DFT results

WIn (Pm-3m) / LDA / mean density of states in a window of roughly ±0.4 eV centred on E_F: 0.850 states/eV per atom / intraband plasma frequency ω_p (isotropic average): 6.677 eV / product of resistivity and electron mean free path, averaged over directions: 7.262 10⁻¹⁶ Ω m² / mixing energy relative to W and In in the Im-3m structure: 863.5 meV atom⁻¹
simple cubic germanium, Sn at a substitutional site (Sn_Ge), 1 in 32 / GFN1-xTB (tight binding) / mean density of states in a window of roughly ±0.4 eV centred on E_F: 0.488 states/eV per atom
CoFe3 (P4/mmm) / r2SCAN / mean density of states in a window of roughly ±0.4 eV centred on E_F: 0.404 states/eV per atom / spin polarisation near the Fermi level: -30.51 % / largest on-site spin moment: 2.749 Bohr magnetons
YB6 (Pm-3m), C substituting for B, 8.33% C / LDA / mean density of states in a window of roughly ±0.4 eV centred on E_F: 0.170 states/eV per atom
SnCo3Mo3GeSi2 (Pm) / LDA / mean density of states in a window of roughly ±0.4 eV centred on E_F: 0.914 states/eV per atom
NiPt2Co2Fe5 (P4/mmm), Ag-for-Fe substitution (Ag_Fe) (next to 4 Fe, 4 Ni and 4 Pt), 20% Ag / PBEsol / mean density of states in a window of roughly ±0.4 eV centred on E_F: 0.809 states/eV per atom / spin polarisation near the Fermi level: -45.84 % / total magnetization of the cell: 15.48 Bohr magnetons / largest on-site spin moment: 2.786 Bohr magnetons
VTi2HfO8 (P2) / LDA (remark: doubtful) / mean density of states in a window of roughly ±0.4 eV centred on E_F: 0.278 states/eV per atom / spin polarisation near the Fermi level: 81.75 %
Co4ZrCaSi4 (C2/m), neutral Co vacancy (V_Co) (site 1 of 2), 30-atom cell / PBEsol / mean density of states in a window of roughly ±0.4 eV centred on E_F: 0.582 states/eV per atom
HfTiPtSe6 (P3m1) / optB88-vdW / mean density of states in a window of roughly ±0.4 eV centred on E_F: 0.249 states/eV per atom
TiZrN2 (P2/m), O-for-N substitution (O_N) (next to 2 Ti and 4 Zr), 1 in 16 / PBEsol / mean density of states in a window of roughly ±0.4 eV centred on E_F: 0.369 states/eV per atom
LaY3Al8 (P-4m2), neutral Y vacancy (next to 12 Al and 4 Y), 24-atom cell / PBE / mean density of states in a window of roughly ±0.4 eV centred on E_F: 0.527 states/eV per atom
Ta3C2Si (P63/mmc) / PBE / mean density of states in a window of roughly ±0.4 eV centred on E_F: 0.449 states/eV per atom
W3GeSi5 (Fmm2) / PBE / mean density of states in a window of roughly ±0.4 eV centred on E_F: 0.143 states/eV per atom
WZrC (P3m1) / r2SCAN / mean density of states in a window of roughly ±0.4 eV centred on E_F: 0.443 states/eV per atom
NiSi2 (Fm-3m) / WC / mean density of states in a window of roughly ±0.4 eV centred on E_F: 0.287 states/eV per atom
Al3Co (Pm-3m), Si-for-Al substitution (Si_Al), 1 in 24 / PBE / mean density of states in a window of roughly ±0.4 eV centred on E_F: 0.418 states/eV per atom
Ga2Li2SiGe (P-4m2), neutral Si vacancy (V_Si), 24-atom cell / r2SCAN / mean density of states in a window of roughly ±0.4 eV centred on E_F: 0.124 states/eV per atom
Pd3Pt2Ti3Si8 (Pm) / r2SCAN / mean density of states in a window of roughly ±0.4 eV centred on E_F: 0.432 states/eV per atom
Au5CuSn6 (P-3m1) / RPBE (remark: doubtful) / mean density of states in a window of roughly ±0.4 eV centred on E_F: 0.318 states/eV per atom
WTa4C5 (C2/m) / PBEsol / mean density of states in a window of roughly ±0.4 eV centred on E_F: 0.352 states/eV per atom
B2 ScAl (Pm-3m) / r2SCAN / mean density of states in a window of roughly ±0.4 eV centred on E_F: 0.447 states/eV per atom
Al2CuRu (P4/mmm), Cd-for-Al substitution (Cd_Al), 1 in 16 / r2SCAN / mean density of states in a window of roughly ±0.4 eV centred on E_F: 0.362 states/eV per atom
NbTaC2 (R-3m) / PBE / mean density of states in a window of roughly ±0.4 eV centred on E_F: 0.326 states/eV per atom
MoTaS4 (P-6m2), Sb-for-Ta substitution (Sb_Ta), 14.3% Sb / PBE+D3(BJ) / mean density of states in a window of roughly ±0.4 eV centred on E_F: 0.224 states/eV per atom
Ge2SiC (P3m1) / PBEsol / mean density of states in a window of roughly ±0.4 eV centred on E_F: 0.196 states/eV per atom
Co2NiSi6 (P-3m1), neutral Ni vacancy, 36-atom cell / LDA / mean density of states in a window of roughly ±0.4 eV centred on E_F: 0.254 states/eV per atom
MnNa4N2S (P4/mmm) / MS2 / mean density of states in a window of roughly ±0.4 eV centred on E_F: 0.277 states/eV per atom
Ti2CN (P4/mmm), Ge-for-C substitution (Ge_C), 1 in 8 / vdW-DF2 / mean density of states in a window of roughly ±0.4 eV centred on E_F: 0.352 states/eV per atom
TaTiC2 (R-3m) / PBEsol / mean density of states in a window of roughly ±0.4 eV centred on E_F: 0.291 states/eV per atom
Sn2SiGe (P-4m2) / PBE / mean density of states in a window of roughly ±0.4 eV centred on E_F: 0.042 states/eV per atom
TlNi2S2 (I4/mmm), neutral Tl vacancy (V_Tl), 25-atom cell / r2SCAN / mean density of states in a window of roughly ±0.4 eV centred on E_F: 0.942 states/eV per atom
ReHf2S3Se3, isolated sheet / LDA (remark: doubtful) / mean density of states in a window of roughly ±0.4 eV centred on E_F: 0.550 states/eV per atom